{"formula": "TaFeSi", "sg": "Pnma", "case": "(100) surface, 9.2 Å film", "xc": "DFT-LDA", "remark": "doubtful: the result may owe much to the strain of another method's geometry", "mean density of states in a window of roughly ±0.2 eV centred on E_F [states/eV per atom]": 0.899, "spin polarization ratio near the Fermi energy [%]": -13.85, "largest local magnetic moment (spin contribution) [μ_B]": 1.558}
{"formula": "TiMoSn (110)", "sg": "#139", "case": "slab thickness = 8.9 Å", "xc": "SCAN+rVV10", "mean density of states in a window of roughly ±0.2 eV centred on E_F [states/eV per atom]": 0.943}
{"formula": "RhCo", "sg": "#164", "xc": "HSE06 hybrid DFT", "mean density of states in a window of roughly ±0.2 eV centred on E_F [states/eV per atom]": 0.511, "spin polarization ratio near the Fermi energy [%]": -20.25, "largest local magnetic moment (spin contribution) [μ_B]": 2.203}
{"formula": "Sr3ZnIn", "sg": "#63", "xc": "GGA-PBEsol", "mean density of states in a window of roughly ±0.2 eV centred on E_F [states/eV per atom]": 0.627, "modulus of rigidity (Hill average) [GPa]": 16.18, "Hill-averaged Young's modulus [GPa]": 39.20, "Poisson's ratio from the Hill-averaged bulk and shear moduli": 0.212, "longitudinal sound speed in the polycrystalline material [km/s]": 3.218, "polycrystalline transverse sound velocity [km/s]": 1.946}
{"formula": "GaGe2Bi (110)", "sg": "#122", "case": "slab thickness = 4.2 Å", "xc": "TM", "mean density of states in a window of roughly ±0.2 eV centred on E_F [states/eV per atom]": 0.296}
{"formula": "Ti4AlSnC2", "sg": "#187", "xc": "r2SCAN meta-GGA", "mean density of states in a window of roughly ±0.2 eV centred on E_F [states/eV per atom]": 0.337}
{"formula": "EuCdPb (11-20)", "sg": "#186", "case": "slab thickness = 7.5 Å", "xc": "r2SCAN meta-GGA", "mean density of states in a window of roughly ±0.2 eV centred on E_F [states/eV per atom]": 1.242, "spin polarization ratio near the Fermi energy [%]": 73.70, "largest local magnetic moment (spin contribution) [μ_B]": 6.588}
{"formula": "Ga3NPSb", "sg": "#8", "xc": "GAM", "mean density of states in a window of roughly ±0.2 eV centred on E_F [states/eV per atom]": 0.112}